Calculated properties

Task: estimate the MS-B86bl result for In8TeSeS2 (Cm, no. 8).
Answer: N(E) within ~0.4 eV of EF 0.288 states/eV per atom

Q: What does HSE give for a S_Br center in WOBr2I2 (C2/m, no. 12) (16.7% S substitution)?
A: The N(E) within ~0.4 eV of EF is 0.248 states/eV per atom.

Q: What does r²SCAN+SOC give for Y substituting for Ta in TaB2 (P-3m1) (1 in 18)?
A: The N(E) within ~0.4 eV of EF is 0.299 states/eV per atom.

Task: estimate the LDA result for Sc2AlSe (R-3m).
Answer: N(E) within ~0.4 eV of EF 0.443 states/eV per atom

Task: estimate the GGA-PBEsol result for a Pd_Ti center in A15 Ti3Ir (1/24 substitution).
Answer: N(E) within ~0.4 eV of EF 1.212 states/eV per atom

Q: What does HSE give for CsCl-type LaIn (Pm-3m, no. 221)?
A: The N(E) within ~0.4 eV of EF is 0.431 states/eV per atom.

Q: What does r²SCAN give for a Ti_Al center in WAl12 (Im-3, no. 204) (4.17% Ti substitution)?
A: The N(E) within ~0.4 eV of EF is 0.367 states/eV per atom.

Task: estimate the LDA result for CaMg6Cu6 (P6/mmm, no. 191).
Answer: N(E) within ~0.4 eV of EF 0.409 states/eV per atom

Task: estimate the r²SCAN+rVV10 result for a Cu_Ti center in Ti2Ag (I4/mmm, no. 139) (1/18 substitution).
Answer: N(E) within ~0.4 eV of EF 0.720 states/eV per atom

Task: estimate the mBEEF result for ordered Hf0.2Zr0.8N (I4/mmm, no. 139).
Answer: N(E) within ~0.4 eV of EF 0.315 states/eV per atom

Q: What does r²SCAN+SOC give for neutral vanadium on the copper site in VCuGa2 (P4/mmm, no. 123) (32-atom supercell)?
A: The N(E) within ~0.4 eV of EF is 0.392 states/eV per atom.

Q: What does r²SCAN give for ScZnIn2 (P4/mmm, no. 123)?
A: The N(E) within ~0.4 eV of EF is 0.367 states/eV per atom.

Q: What does r²SCAN give for ordered InP0.5Sb0.5 (P-3m1, no. 164)?
A: The N(E) within ~0.4 eV of EF is 0.387 states/eV per atom.

Task: estimate the r²SCAN+SOC result for Zr3TiWSi3 (P-6c2, no. 188).
Answer: N(E) within ~0.4 eV of EF 0.553 states/eV per atom

Task: estimate the HSE result for Br substituting for B (site 1 of 2) in β-MoB2 (R-3m) (1 in 16).
Answer: N(E) within ~0.4 eV of EF 0.199 states/eV per atom

Q: What does r²SCAN give for Ti6Ta2Mo (P-3)?
A: The N(E) within ~0.4 eV of EF is 1.032 states/eV per atom.

Q: What does r²SCAN give for a neutral S vacancy in Y3AsS2 (Immm) (30-atom cell)?
A: The N(E) within ~0.4 eV of EF is 0.378 states/eV per atom.

Q: What does rSCAN give for an Ag_Pt center (site 1 of 2) in RhPt4Cu7 (P-3m1, no. 164) (25% Ag substitution)?
A: The N(E) within ~0.4 eV of EF is 0.480 states/eV per atom.

Task: estimate the vdW-DF3-opt1 result for a Pt_i^0 center in HfPtSi (P21/m, no. 11) (36-atom supercell).
Answer: N(E) within ~0.4 eV of EF 0.350 states/eV per atom

Task: estimate the r²SCAN result for a Mn_Al^0 center (site 2 of 2) in MnFeRh4Al2 (P4/mmm, no. 123) (32-atom supercell).
Answer: N(E) within ~0.4 eV of EF 0.253 states/eV per atom, spin polarization ratio near the Fermi energy 63.99 %, total spin moment ms of the cell 40.07 Bohr magnetons and maximum site-projected spin moment 3.852 Bohr magnetons

Q: What does LDA give for a Va_Nb^0 center in 2H-NbSe2 (24-atom supercell)?
A: The N(E) within ~0.4 eV of EF is 0.621 states/eV per atom.

Task: estimate the r²SCAN result for a Pt_Ru center in Ru2Co3Cu5 (P-6m2, no. 187) (16.7% Pt substitution).
Answer: N(E) within ~0.4 eV of EF 0.676 states/eV per atom, spin polarization ratio near the Fermi energy -11.98 %, total spin moment ms of the cell 16.21 Bohr magnetons and maximum site-projected spin moment 1.893 Bohr magnetons

Task: estimate the vdW-DF2 result for HfTi2S3Se3 (Cm, no. 8).
Answer: N(E) within ~0.4 eV of EF 0.273 states/eV per atom

Task: estimate the r²SCAN+SOC result for a Ta_Zn^0 center in TaZnAl2 (P4/mmm, no. 123) (32-atom supercell).
Answer: N(E) within ~0.4 eV of EF 0.368 states/eV per atom

Q: What does AM05 give for a Zr_La center in LaCoIn5 (P4/mmm, no. 123) (1/4 substitution)?
A: The N(E) within ~0.4 eV of EF is 0.480 states/eV per atom.

Task: estimate the GGA-PBEsol result for a neutral O interstitial in SrMg6Au4 (P-6m2) (33-atom cell).
Answer: N(E) within ~0.4 eV of EF 0.396 states/eV per atom

Q: What does LDA give for NbVCu2Ge4 (P4mm, no. 99)?
A: The N(E) within ~0.4 eV of EF is 0.339 states/eV per atom.

Q: What does HSE12s give for CaMgAu5 (I-4m2, no. 119)?
A: The N(E) within ~0.4 eV of EF is 0.303 states/eV per atom.

Task: estimate the HSE result for a Pd_Ni center in SrNi2Al9 (P6/mmm, no. 191) (1/12 substitution).
Answer: N(E) within ~0.4 eV of EF 0.291 states/eV per atom

Task: estimate the r²SCAN result for a Lu_Sc center (site 2 of 2) in Sc6GeSe2S3 (C2/m, no. 12) (1/18 substitution).
Answer: N(E) within ~0.4 eV of EF 0.443 states/eV per atom

Task: estimate the HISS result for a Rh_Nb center in L12 NbRu3 (Pm-3m, no. 221) (1/8 substitution).
Answer: N(E) within ~0.4 eV of EF 0.780 states/eV per atom

Q: What does TPSS give for a Zn_Al center (site 2 of 4) in TiCo2Ni3Al4 (P4mm, no. 99) (25% Zn substitution)?
A: The N(E) within ~0.4 eV of EF is 0.622 states/eV per atom.